NbW2 (Cmmm), (100) surface, 9.5 Å film | PBEsol | work function Φ 4.31 eV